With r²SCAN+rVV10, we obtain for marcasite LiO2 a net magnetic moment of 0.00 μB/atom.
With GGA-PBE, we obtain for orthorhombic Ti2NiAs in Pmn21, No. 31 a formation energy of -0.68 eV/atom.